DFT results

When Co at the fcc Rh Σ5 (210)[001] symmetric tilt GB (substituting on the most compressed Rh site, one solute atom per 0.81 nm²) is calculated with r2SCAN (remark: this method missed its lab check), the energy of the segregated solute minus that of the solute on a substitutional site in bulk Rh is -0.06 eV.